When K$_{5}$VI$_{8}$ (Cmmm) is calculated with r2SCAN+U+rVV10, the nearest neighbours (V–I) is 2.79 Å and the nearest neighbours (K–I) is 3.43 Å.

When CeYbSe$_{3}$ (Cmcm) is calculated with r2SCAN+rVV10, the nearest neighbours (Yb–Se) is 2.74 Å and the nearest neighbours (Ce–Se) is 2.89 Å.

We ran r2SCAN+rVV10 on C$_{14}$H$_{20}$BN (P2$_{1}$/m) and found that its nearest neighbours (C–H) is 1.08 Å, its nearest neighbours (C–N) is 1.34 Å and its nearest neighbours (B–N) is 1.62 Å.

When Ca3Zn2Ga9 (Immm) is calculated with r²SCAN, the nearest neighbours (Ga–Ga) is 2.55 Å, the nearest neighbours (Zn–Ga) is 2.59 Å and the nearest neighbours (Ca–Ga) is 3.11 Å.